the aqueous cleavage of the Si-O bond of SiF2-O in the ring SiF2O(SiH2O)3 (a cluster model of SiO2) by water, 3 further explicit waters, in pure water, associative path by LC-ωPBE-D3(BJ)/SMD//B3LYP-D4 (remark: this method missed its lab check) -> Gibbs energy barrier at 25 °C (largest rise from the reactants or any minimum reached first) 43.6 kJ/mol, log10 of the Eyring rate per bond in s⁻¹ (25 °C, in pure water) 5.1
aqueous-phase oxidation of Ga(OH)2(H2O)-AsH2 (a model cluster for GaAs) with Br2 at the Ga-As bond, 3 more waters included explicitly, 1 mol dm⁻³ etchant, oxidation proceeds stepwise by PBE0-D3(BJ)/SMD//B3LYP-D4 (remark: this method missed its lab check; rough, as its top isn't a saddle; the metal has fewer neighbors than in many solids, so may react far more easily than its film; the metal may hold too few waters; ωB97M-V's barriers on metals are below measured ones) -> Gibbs energy barrier at 25 °C (largest rise from the reactants or any minimum reached first) 14.4 kJ/mol, log10 of the Eyring rate per bond in s⁻¹ (25 °C, 1 mol/L of etchant) 10.3